Relaxed structures from a DFT study of N on O's site near the interface of Al2SiO5 on GaN(0001)

They can include metastable forms and reference structures, such as a clean host or a free molecule. Learned potentials proposed many of the starting structures, and made any amorphous part.

A periodic cell (Al30Ga75H4N76O75Si15, charge +1), relaxed in r2SCAN:
275
Lattice="11.4785 0 0 -0.4415 11.47 0 0.5053 -0.5656 23.5528" pbc="T T T"
N 3.583 0.926 0.038
N 0.993 10.137 0.045
N 0.465 1.664 0.07
N 2.697 3.962 0.084
N 8.07 5.554 0.086
N 10.279 7.843 0.065
N 7.237 8.612 0.056
N 9.378 10.872 0.091
Ga 8.452 0.72 0.517
Ga 5.38 1.495 0.503
Ga 7.567 3.736 0.563
Ga 4.507 4.518 0.583
Ga 1.411 5.291 0.627
Ga 9.876 6.001 0.614
Ga 6.696 6.83 0.635
Ga 3.639 7.532 0.55
Ga 5.849 9.839 0.578
Ga 2.811 10.56 0.606
Ga 2.239 2.196 0.699
Ga 10.682 3.005 0.656
Ga 0.583 8.33 0.655
Ga 8.938 9.081 0.734
Ga -0.335 11.38 0.73
N 8.46 0.692 2.497
N 5.388 1.45 2.486
N 7.588 3.744 2.527
N 3.608 7.563 2.541
N 5.84 9.888 2.543
N 2.281 2.196 2.625
N 10.679 2.982 2.603
N 4.502 4.501 2.554
N 1.417 5.296 2.582
N 9.819 6.04 2.576
N 6.715 6.815 2.592
N 0.555 8.336 2.591
N 2.747 10.623 2.566
N -0.356 11.383 2.649
N 8.94 9.105 2.651
Ga 6.705 0.195 3.186
Ga 3.635 0.931 3.205
Ga 8.9 2.472 3.188
Ga 5.824 3.233 3.171
Ga 2.741 4.002 3.199
Ga 11.134 4.768 3.224
Ga 8.039 5.529 3.19
Ga 4.938 6.289 3.177
Ga 1.873 7.063 3.235
Ga 10.267 7.819 3.235
Ga 7.149 8.599 3.214
Ga 4.07 9.345 3.182
Ga 0.993 10.118 3.244
Ga 9.339 10.904 3.24
Ga 0.515 1.706 3.265
N 8.906 2.474 5.149
N 5.821 3.237 5.133
N 4.932 6.293 5.138
N 4.057 9.359 5.148
N 6.708 0.197 5.153
N 3.616 0.941 5.168
N 0.515 1.706 5.216
N 2.728 3.995 5.161
N 11.13 4.761 5.174
N 8.036 5.53 5.153
N 1.852 7.067 5.183
N 10.256 7.839 5.185
N 7.143 8.603 5.17
N 0.971 10.129 5.194
N 9.345 10.906 5.191
Ga 11.556 -0.082 5.842
Ga 8.468 0.709 5.823
Ga 5.375 1.468 5.793
Ga 2.291 2.217 5.818
Ga 10.66 2.986 5.815
Ga 7.581 3.744 5.782
Ga 4.496 4.511 5.776
Ga 1.417 5.276 5.802
Ga 9.808 6.046 5.779
Ga 6.693 6.806 5.765
Ga 3.627 7.574 5.789
Ga 0.542 8.348 5.832
Ga 8.914 9.11 5.799
Ga 5.813 9.88 5.79
Ga 2.739 10.627 5.82
N 5.357 1.48 7.748
N 7.574 3.749 7.745
N 4.482 4.508 7.732
N 9.823 6.055 7.724
N 6.681 6.806 7.721
N 3.623 7.572 7.737
N 11.54 -0.088 7.815
N 8.474 0.722 7.79
N 2.272 2.211 7.793
N 10.649 2.989 7.782
N 1.416 5.279 7.755
N 0.551 8.367 7.792
N 8.915 9.111 7.76
N 5.802 9.889 7.75
N 2.724 10.624 7.789
Ga 8.045 5.549 8.299
Ga 7.134 8.595 8.33
Ga 6.69 0.216 8.355
Ga 3.61 0.931 8.411
Ga 0.488 1.708 8.404
Ga 5.805 3.263 8.396
Ga 2.733 4.007 8.398
Ga 11.132 4.773 8.373
Ga 4.912 6.281 8.38
Ga 1.873 7.064 8.39
Ga 10.258 7.837 8.371
Ga 4.041 9.334 8.414
Ga 9.32 10.886 8.443
Ga 8.885 2.513 8.457
Ga 0.968 10.147 8.476
N 8.081 5.6 10.214
N 6.674 0.243 10.291
N 11.147 4.771 10.335
N 4.906 6.251 10.344
N 1.889 7.059 10.328
N 10.295 7.838 10.319
N 7.116 8.592 10.279
N 3.598 0.921 10.385
N 0.45 1.703 10.374
N 5.791 3.274 10.356
N 2.719 4.001 10.371
N 4.039 9.302 10.374
N 9.264 10.881 10.438
N 8.86 2.565 10.483
N 0.956 10.181 10.504
Ga 6.691 6.798 10.768
Ga 5.808 9.894 10.839
Ga 5.36 1.486 10.932
Ga 2.242 2.206 10.885
Ga 9.826 6.064 10.879
Ga 0.577 8.328 10.946
Ga 11.457 -0.059 11.047
Ga 8.387 0.745 11.012
Ga 10.666 3.028 11.009
Ga 7.509 3.93 11.026
Ga 1.425 5.305 10.955
Ga 8.881 9.027 10.998
Ga 4.471 4.504 11.075
Ga 3.629 7.524 11.115
Ga 2.792 10.599 11.119
H 8.896 8.587 12.47
O 6.697 6.277 12.588
O 6.02 10.269 12.587
O 1.003 8.153 12.748
O 5.306 1.631 12.834
O 2.164 2.057 12.751
N 7.073 4.705 12.769
O 9.923 5.743 12.767
O 11.051 0.357 12.926
O 8.232 0.932 12.922
O 11.09 3.156 12.918
O 4.093 4.098 12.943
O 1.263 5.424 12.869
O 3.629 7.073 12.909
O 3.31 10.402 12.888
Al 0.572 1.758 13.545
Al 11.24 4.815 13.525
Al 3.757 2.22 13.613
Al 8.437 5.477 13.697
Al 6.712 1.231 13.823
Al 2.211 6.63 13.802
Al 9.521 0.131 13.908
Si 6.477 9.93 14.041
O 8.137 10.012 14.054
Si 0.577 8.771 14.174
Al 6.279 6.928 14.281
O 10.507 8.802 14.433
Si 2.858 10.763 14.375
Si 4.254 4.692 14.475
O 1.33 10.165 14.458
O 8.079 7.004 14.576
O 5.932 8.569 14.644
O 3.392 0.859 14.657
O 8.937 4.351 14.901
O 5.483 5.571 14.939
Al 8.873 8.572 14.865
O 6.443 -0.237 14.958
O 7.039 2.422 14.993
O 2.931 5.462 15.119
O 1.202 7.516 15.083
O 0.746 1.704 15.222
O 4.052 3.191 15.162
O 11.307 5.211 15.313
O 9.665 0.714 15.49
O 3.614 10.273 15.825
Si 9.896 4.698 16.088
Al 0.17 6.74 16.448
O 8.68 9.176 16.427
Si 6.717 2.467 16.537
Al 5.637 -0.359 16.628
Al 1.117 0.828 16.604
O 5.359 1.507 16.796
Al 3.657 2.403 16.802
O 10.2 3.335 16.94
O 9.739 6.095 16.939
O 0.813 10.577 16.888
Al 9.546 1.36 17.045
O 1.822 3.479 17.048
Al 2.82 5.04 16.997
O 6.66 3.91 17.191
O 2.742 0.967 17.326
O 11.196 8.147 17.376
Al 2.699 10.622 17.396
O 7.809 1.618 17.483
O 1.502 6.167 17.459
O 6.562 10.176 17.645
O 3.923 6.603 17.691
O 6.756 6.768 17.669
Al 0.308 3.203 17.825
O 4.073 3.893 17.753
Si 8.172 9.705 17.812
O 11.363 1.356 17.93
Si 0.431 9.411 17.972
O 9.395 -0.289 18.227
Al 8.459 6.732 18.223
O 2.067 9.045 18.192
O 4.256 10.818 18.194
Si 5.375 6.908 18.483
Al 2.458 7.319 18.476
Al 5.63 4.104 18.588
O 8.419 8.455 18.821
O 5.045 8.329 19.193
Al 5.494 10.077 19.191
O 11.256 10.154 19.209
Al 10.771 0.112 19.286
O 11.35 4.08 19.262
O 8.854 5.299 19.254
Al 7.551 1.713 19.367
O 9.174 2.526 19.422
O 5.45 5.612 19.53
O 6.219 2.808 19.612
Si 9.757 4.068 19.689
O 7.116 0.044 19.916
O 2.065 6.967 20.07
O 10.678 0.884 20.921
O 5.359 10.026 21.066
O 1.735 -0.379 21.296
O 7.655 1.932 21.328
O 1.42 2.557 21.3
O 10.077 3.79 21.317
O 2.333 4.724 21.302
O 9.381 7.313 21.294
O 8.053 9.867 21.347
O 4.614 2.607 21.397
O 6.355 7.514 21.353
O 2.938 9.052 21.366
Si 6.242 2.923 21.518
Al 0.45 4.224 21.543
O 6.702 4.466 21.487
Al 5.689 5.881 21.505
O 0.247 6.005 21.458
Si 2.444 6.349 21.503
O 4.071 6.687 21.485
O 0.24 8.635 21.458
Si 6.76 10.806 21.475
Al 9.425 2.112 21.571
Al 4.615 8.453 21.573
Al 7.933 8.151 21.712
Al 0.835 0.987 21.772
Al 3.053 3.2 21.79
Si 1.521 9.587 21.821
Si 10.867 7.307 21.858
H 4.036 0.359 22.57
H 8.539 4.996 22.619
H 9.887 10.232 22.625
N 7.173 -0.342 23.254
N 6.315 2.69 23.414
N 2.319 6.521 23.365
N 9.457 1.925 23.452
N 11.689 4.164 23.504
N 5.478 5.718 23.527
N 4.628 8.742 23.513

A periodic cell (Al30Ga75H4N76O75Si15, net moment 1 μB), relaxed in r2SCAN:
275
Lattice="11.4785 0 0 -0.4415 11.47 0 0.5053 -0.5656 23.5528" pbc="T T T"
N 3.592 0.927 0.027
N 1 10.138 0.033
N 0.471 1.664 0.05
N 2.699 3.966 0.086
N 8.079 5.556 0.078
N 10.286 7.849 0.059
N 7.242 8.611 0.05
N 9.386 10.873 0.078
Ga 8.464 0.725 0.51
Ga 5.389 1.498 0.498
Ga 3.644 7.54 0.543
Ga 7.575 3.738 0.557
Ga 4.512 4.519 0.583
Ga 1.42 5.297 0.633
Ga 9.881 6.007 0.612
Ga 6.701 6.83 0.633
Ga 5.852 9.838 0.568
Ga 2.822 10.558 0.593
Ga 2.247 2.193 0.689
Ga 10.694 3.005 0.652
Ga 0.589 8.335 0.656
Ga 8.943 9.083 0.729
Ga -0.326 11.381 0.717
N 8.476 0.689 2.486
N 5.401 1.448 2.476
N 7.602 3.743 2.519
N 3.621 7.563 2.534
N 5.851 9.883 2.53
N 2.296 2.194 2.612
N 10.695 2.982 2.595
N 4.514 4.501 2.551
N 1.431 5.298 2.582
N 9.831 6.041 2.569
N 6.727 6.813 2.585
N 0.567 8.334 2.588
N 8.952 9.101 2.643
N 2.761 10.619 2.554
N -0.341 11.38 2.633
Ga 6.718 0.19 3.175
Ga 3.649 0.926 3.198
Ga 8.915 2.47 3.181
Ga 5.836 3.231 3.167
Ga 2.755 3.999 3.198
Ga 11.148 4.77 3.22
Ga 8.051 5.529 3.188
Ga 4.95 6.29 3.179
Ga 1.889 7.064 3.239
Ga 10.279 7.817 3.238
Ga 7.16 8.597 3.213
Ga 4.084 9.342 3.182
Ga 1.008 10.117 3.24
Ga 9.356 10.899 3.232
Ga 0.533 1.701 3.253
N 6.723 0.185 5.133
N 8.928 2.466 5.136
N 5.836 3.233 5.123
N 8.053 5.529 5.143
N 4.951 6.292 5.136
N 4.078 9.352 5.143
N 3.635 0.932 5.154
N 0.541 1.695 5.196
N 2.748 3.992 5.154
N 11.149 4.763 5.164
N 1.875 7.064 5.184
N 10.273 7.831 5.183
N 7.16 8.598 5.164
N 0.991 10.122 5.186
N 9.369 10.893 5.175
Ga 11.577 -0.088 5.839
Ga 8.483 0.691 5.801
Ga 5.395 1.458 5.786
Ga 2.314 2.211 5.812
Ga 10.693 2.98 5.792
Ga 7.599 3.741 5.77
Ga 4.515 4.511 5.78
Ga 1.438 5.273 5.803
Ga 9.822 6.038 5.785
Ga 6.712 6.802 5.777
Ga 3.651 7.571 5.806
Ga 0.561 8.343 5.835
Ga 8.929 9.103 5.803
Ga 5.832 9.872 5.8
Ga 2.76 10.618 5.821
N 8.493 0.688 7.748
N 5.38 1.464 7.729
N 10.704 2.982 7.741
N 7.599 3.738 7.718
N 4.507 4.513 7.731
N 9.835 6.04 7.728
N 6.706 6.8 7.725
N 11.568 -0.094 7.805
N 2.303 2.207 7.774
N 1.442 5.275 7.753
N 3.653 7.568 7.753
N 0.571 8.356 7.789
N 8.932 9.099 7.756
N 5.827 9.877 7.753
N 2.75 10.61 7.778
Ga 8.052 5.535 8.321
Ga 6.711 0.206 8.371
Ga 3.634 0.921 8.411
Ga 0.528 1.7 8.403
Ga 8.936 2.479 8.362
Ga 5.824 3.246 8.381
Ga 2.761 3.999 8.401
Ga 11.157 4.763 8.366
Ga 4.948 6.28 8.416
Ga 1.899 7.059 8.397
Ga 10.273 7.828 8.37
Ga 7.154 8.585 8.369
Ga 4.073 9.335 8.442
Ga 9.346 10.873 8.439
Ga 0.998 10.139 8.477
N 8.075 5.547 10.242
N 6.702 0.238 10.294
N 3.607 0.904 10.348
N 8.956 2.495 10.305
N 5.814 3.262 10.32
N 11.175 4.759 10.331
N 1.91 7.053 10.333
N 10.303 7.819 10.309
N 7.142 8.573 10.307
N 0.503 1.694 10.376
N 2.75 3.995 10.368
N 4.94 6.258 10.378
N 4.075 9.312 10.401
N 9.304 10.867 10.424
N 0.985 10.163 10.492
Ga 2.299 2.196 10.912
Ga 7.585 3.764 10.879
Ga 9.828 6.044 10.856
Ga 6.721 6.778 10.894
Ga 0.584 8.318 10.938
Ga 5.852 9.899 10.913
Ga 11.496 -0.073 11.038
Ga 8.422 0.749 10.976
Ga 5.374 1.467 11.014
Ga 10.692 3.003 10.961
Ga 1.456 5.295 10.956
Ga 8.903 9.025 11.011
Ga 4.51 4.492 11.069
Ga 3.654 7.536 11.127
Ga 2.822 10.613 11.132
H 8.994 8.658 12.5
O 6.062 10.294 12.639
N 7.813 3.857 12.723
O 9.868 5.764 12.741
O 6.871 6.475 12.702
O 0.943 8.153 12.745
O 8.528 1.137 12.816
O 5.137 1.687 12.755
O 2.151 2.157 12.785
O 11.162 0.313 12.938
O 11.02 3.156 12.931
O 4.157 4.246 12.927
O 1.251 5.427 12.875
O 3.602 7.16 12.926
O 3.271 10.482 12.923
Al 0.583 1.78 13.542
Al 11.191 4.852 13.477
Al 8.259 5.535 13.517
Al 3.783 2.188 13.646
Al 9.58 0.161 13.834
Al 2.215 6.636 13.804
Al 8.199 2.509 13.982
Si 6.494 10.119 14.136
O 8.201 10.138 14.059
Si 0.549 8.769 14.177
Al 6.344 7.044 14.311
Si 2.81 10.808 14.413
Si 4.312 4.74 14.466
O 10.494 8.794 14.503
O 1.306 10.149 14.479
O 3.209 0.91 14.748
O 8.15 6.977 14.689
O 6.079 8.671 14.713
O 8.842 4.334 14.861
O 5.582 5.596 14.884
Al 8.825 8.611 14.857
O 6.858 2.512 15.018
O 2.989 5.521 15.125
O 1.19 7.51 15.077
O 6.512 -0.254 15.204
O 9.339 1.304 15.183
O 0.541 1.629 15.234
O 4.047 3.242 15.156
O 11.21 5.255 15.27
O 3.554 10.316 15.861
Si 9.807 4.761 16.048
Al 0.133 6.774 16.421
O 8.668 9.294 16.402
Al 1.126 0.855 16.601
Si 6.6 2.483 16.557
Al 5.61 -0.356 16.663
Al 3.615 2.413 16.777
O 5.271 1.531 16.869
Al 9.473 1.506 16.937
O 10.127 3.393 16.897
O 1.766 3.493 16.928
O 9.676 6.12 16.939
O 0.782 10.605 16.898
Al 2.79 5.055 16.959
O 6.564 3.926 17.235
O 2.697 1.005 17.399
O 1.466 6.174 17.434
O 11.174 8.159 17.39
Al 2.667 10.649 17.432
O 7.753 1.662 17.474
Al 0.264 3.246 17.739
O 3.895 6.632 17.701
O 6.718 6.809 17.749
O 3.976 3.898 17.785
Si 8.152 9.735 17.81
O 6.538 10.138 17.758
O 11.304 1.41 17.857
Si 0.386 9.44 17.978
O 9.369 -0.216 18.129
Al 8.435 6.756 18.242
O 2.018 9.067 18.221
O 4.225 10.812 18.235
Si 5.323 6.915 18.534
Al 2.412 7.331 18.465
Al 5.538 4.092 18.622
O 8.467 8.48 18.798
Al 10.723 0.188 19.216
O 11.335 4.107 19.188
Al 5.462 10.071 19.225
O 11.19 10.21 19.192
O 8.849 5.328 19.271
O 4.972 8.319 19.291
Al 7.543 1.743 19.359
O 9.164 2.559 19.391
O 6.195 2.816 19.637
O 5.38 5.601 19.56
Si 9.762 4.091 19.664
O 7.126 0.084 19.951
O 2.066 6.961 20.067
O 10.672 0.914 20.884
O 5.366 10.042 21.084
O 1.733 -0.377 21.283
O 7.677 1.984 21.328
O 1.418 2.566 21.297
O 10.109 3.799 21.289
O 2.332 4.727 21.309
O 9.387 7.315 21.292
O 6.365 7.504 21.345
O 8.054 9.861 21.341
O 4.613 2.62 21.413
O 0.243 8.639 21.442
O 2.939 9.059 21.353
Si 6.247 2.937 21.515
O 6.705 4.481 21.492
Al 5.68 5.881 21.518
O 0.256 6.011 21.46
Si 2.439 6.353 21.505
O 4.064 6.689 21.505
Al 4.617 8.45 21.527
Si 6.774 10.815 21.478
Al 9.437 2.134 21.563
Al 0.459 4.231 21.565
Al 0.827 0.988 21.746
Al 7.936 8.147 21.71
Al 3.051 3.204 21.794
Si 1.524 9.592 21.81
Si 10.873 7.314 21.854
H 4.049 0.36 22.559
H 8.543 5.003 22.611
H 9.892 10.23 22.612
N 7.189 -0.334 23.252
N 9.471 1.932 23.444
N 6.321 2.694 23.413
N 2.319 6.524 23.368
N 11.696 4.169 23.509
N 5.481 5.719 23.529
N 4.636 8.743 23.492

A periodic cell (Al30Ga75H4N76O75Si15, charge -1), relaxed in r2SCAN:
275
Lattice="11.4785 0 0 -0.4415 11.47 0 0.5053 -0.5656 23.5528" pbc="T T T"
N 3.583 0.921 0.026
N 7.234 8.606 0.03
N 0.994 10.136 0.036
N 0.466 1.662 0.055
N 2.694 3.962 0.081
N 8.073 5.552 0.072
N 10.283 7.845 0.063
N 9.379 10.871 0.071
Ga 8.453 0.723 0.498
Ga 5.378 1.491 0.501
Ga 7.567 3.731 0.545
Ga 3.637 7.533 0.538
Ga 10.682 3.002 0.644
Ga 4.505 4.514 0.583
Ga 1.415 5.292 0.632
Ga 9.875 6.002 0.607
Ga 6.695 6.828 0.62
Ga 5.844 9.83 0.559
Ga 2.817 10.552 0.59
Ga 2.24 2.191 0.687
Ga 0.585 8.331 0.657
Ga 8.931 9.08 0.715
Ga -0.334 11.378 0.715
N 8.463 0.688 2.474
N 5.387 1.445 2.477
N 7.59 3.74 2.509
N 4.502 4.499 2.549
N 3.609 7.562 2.529
N 5.838 9.88 2.522
N 2.752 10.618 2.55
N 2.285 2.192 2.608
N 10.683 2.979 2.586
N 1.422 5.295 2.578
N 9.82 6.039 2.561
N 6.715 6.812 2.573
N 0.558 8.334 2.586
N 8.94 9.101 2.629
N -0.351 11.379 2.629
Ga 6.707 0.186 3.168
Ga 3.636 0.925 3.199
Ga 8.902 2.468 3.171
Ga 5.824 3.229 3.163
Ga 2.743 3.996 3.198
Ga 11.136 4.766 3.212
Ga 8.038 5.527 3.176
Ga 4.938 6.289 3.171
Ga 1.879 7.061 3.234
Ga 10.267 7.817 3.226
Ga 7.148 8.595 3.201
Ga 4.072 9.34 3.179
Ga 0.998 10.116 3.237
Ga 9.343 10.899 3.221
Ga 0.521 1.702 3.25
N 6.708 0.184 5.122
N 8.912 2.465 5.121
N 5.819 3.232 5.116
N 2.731 3.99 5.149
N 8.036 5.528 5.126
N 4.933 6.293 5.124
N 7.144 8.599 5.147
N 4.06 9.352 5.139
N 3.618 0.934 5.153
N 0.529 1.7 5.19
N 11.134 4.761 5.151
N 1.859 7.063 5.174
N 10.259 7.834 5.167
N 0.979 10.125 5.18
N 9.354 10.898 5.161
Ga 11.562 -0.084 5.83
Ga 8.467 0.694 5.795
Ga 5.381 1.455 5.78
Ga 2.3 2.214 5.821
Ga 10.674 2.98 5.789
Ga 7.585 3.74 5.762
Ga 4.496 4.513 5.775
Ga 1.42 5.272 5.798
Ga 9.806 6.039 5.769
Ga 6.695 6.804 5.762
Ga 3.632 7.569 5.804
Ga 0.548 8.344 5.826
Ga 8.914 9.106 5.786
Ga 5.817 9.871 5.791
Ga 2.746 10.622 5.825
N 8.472 0.694 7.736
N 5.366 1.458 7.718
N 10.677 2.982 7.729
N 7.58 3.737 7.7
N 4.48 4.517 7.719
N 1.419 5.277 7.738
N 9.817 6.043 7.7
N 6.684 6.808 7.701
N 3.625 7.566 7.747
N 8.915 9.108 7.727
N 5.807 9.874 7.739
N 11.552 -0.086 7.787
N 2.289 2.213 7.785
N 0.558 8.364 7.771
N 2.735 10.621 7.784
Ga 8.031 5.538 8.298
Ga 10.255 7.833 8.342
Ga 6.698 0.199 8.363
Ga 3.627 0.931 8.42
Ga 0.502 1.708 8.404
Ga 8.911 2.484 8.383
Ga 5.804 3.249 8.36
Ga 2.733 4.016 8.416
Ga 11.133 4.764 8.36
Ga 4.932 6.282 8.404
Ga 1.868 7.054 8.403
Ga 7.144 8.588 8.353
Ga 4.054 9.33 8.435
Ga 9.33 10.882 8.422
Ga 0.974 10.147 8.47
N 8.048 5.572 10.196
N 6.687 0.221 10.291
N 8.92 2.496 10.319
N 5.774 3.254 10.277
N 11.139 4.763 10.298
N 1.862 7.047 10.334
N 10.283 7.837 10.261
N 7.139 8.589 10.279
N 3.618 0.921 10.383
N 0.479 1.71 10.363
N 2.71 4.023 10.385
N 4.923 6.26 10.358
N 4.05 9.298 10.388
N 9.293 10.881 10.387
N 0.961 10.185 10.476
Ga 9.802 6.062 10.82
Ga 2.266 2.215 10.894
Ga 7.559 3.827 10.929
Ga 6.708 6.795 10.88
Ga 0.546 8.334 10.924
Ga 5.834 9.877 10.909
Ga 11.465 -0.049 11.047
Ga 8.421 0.737 10.974
Ga 5.389 1.482 10.956
Ga 10.653 3.024 10.989
Ga 1.377 5.3 11.024
Ga 8.901 9.039 10.991
Ga 4.5 4.499 11.051
Ga 3.613 7.512 11.107
Ga 2.796 10.6 11.114
H 9.111 8.772 12.478
O 6.018 10.196 12.647
N 7.472 3.924 12.732
O 9.804 5.841 12.653
O 6.883 6.625 12.672
O 0.913 8.242 12.722
O 5.431 1.77 12.824
O 2.219 2.069 12.757
O 11.074 0.373 12.912
O 8.314 1.031 12.85
O 11.084 3.177 12.875
O 4.115 4.151 12.92
O 1.08 5.45 12.928
O 3.53 7.042 12.877
O 3.295 10.488 12.887
Al 7.118 2.316 13.415
Al 8.204 5.449 13.436
Al 0.586 1.803 13.514
Al 3.858 2.236 13.596
Al 10.95 4.842 13.585
Al 2.158 6.579 13.805
Al 9.489 0.164 13.892
Si 6.481 10.034 14.141
O 8.17 10.041 14.069
Si 0.576 8.841 14.168
Al 6.376 7.053 14.308
Si 4.301 4.749 14.445
O 1.307 10.256 14.437
Si 2.856 10.827 14.383
O 9.232 4.474 14.638
O 10.542 8.761 14.586
O 3.443 0.922 14.693
O 8.139 6.958 14.684
O 5.56 5.614 14.837
O 5.985 8.64 14.775
Al 8.859 8.564 14.91
O 7.242 2.389 15.117
O 4.142 3.238 15.139
O 2.963 5.473 15.12
O 1.314 7.618 15.063
O 6.494 -0.281 15.158
O 0.776 1.754 15.193
O 11.313 5.373 15.412
O 9.762 0.705 15.483
O 3.545 10.283 15.836
Si 9.846 4.806 16.061
Al 0.302 6.841 16.377
O 8.651 9.192 16.475
Al 5.625 -0.399 16.64
Al 1.062 0.838 16.567
Si 6.715 2.426 16.579
Al 3.677 2.364 16.719
O 5.346 1.503 16.834
O 10.117 3.383 16.87
O 0.757 10.585 16.888
Al 9.508 1.375 16.998
O 1.757 3.528 17.007
Al 2.797 5.025 16.982
O 9.491 6.062 16.987
O 6.629 3.882 17.225
O 2.692 0.984 17.306
O 11.182 8.12 17.395
Al 2.655 10.645 17.388
O 1.532 6.21 17.454
O 7.804 1.602 17.553
Al 11.708 3.252 17.737
O 4.026 3.858 17.739
O 3.917 6.604 17.709
O 6.687 6.781 17.765
O 6.53 10.109 17.771
O 11.302 1.389 17.896
Si 8.144 9.678 17.869
Si 0.392 9.413 17.97
O 2.032 9.062 18.196
O 4.212 10.801 18.209
O 9.357 -0.302 18.266
Al 8.391 6.709 18.266
Al 2.465 7.346 18.482
Al 5.572 4.073 18.591
Si 5.313 6.893 18.558
O 8.409 8.426 18.881
O 11.303 4.113 19.199
Al 5.436 10.064 19.223
O 11.234 10.167 19.212
Al 10.749 0.131 19.257
O 4.93 8.3 19.311
Al 7.543 1.716 19.392
O 8.793 5.315 19.362
O 9.159 2.545 19.486
O 6.204 2.809 19.643
O 5.371 5.565 19.572
Si 9.743 4.096 19.7
O 7.076 0.072 19.962
O 2.07 6.973 20.073
O 10.681 0.887 20.908
O 5.352 10.019 21.089
O 1.741 -0.374 21.293
O 1.416 2.56 21.3
O 10.116 3.805 21.323
O 2.329 4.72 21.303
O 9.393 7.307 21.305
O 6.359 7.482 21.335
O 8.042 9.865 21.347
O 7.654 1.945 21.356
O 4.605 2.593 21.412
O 2.934 9.055 21.359
Al 9.43 2.13 21.537
Si 6.236 2.918 21.516
O 6.697 4.46 21.51
Al 5.672 5.86 21.512
O 0.279 6.017 21.471
Si 2.423 6.346 21.506
O 4.055 6.672 21.511
Al 4.608 8.429 21.517
O 0.238 8.643 21.452
Si 6.752 10.807 21.482
Al 0.457 4.226 21.561
Al 7.931 8.142 21.675
Al 0.828 0.986 21.756
Al 3.048 3.197 21.789
Si 1.522 9.591 21.814
Si 10.877 7.313 21.86
H 4.041 0.358 22.558
H 8.54 4.998 22.605
H 9.886 10.231 22.605
N 7.172 -0.344 23.256
N 9.462 1.927 23.431
N 6.308 2.685 23.42
N 2.313 6.519 23.371
N 11.694 4.166 23.51
N 5.474 5.712 23.529
N 4.627 8.733 23.488
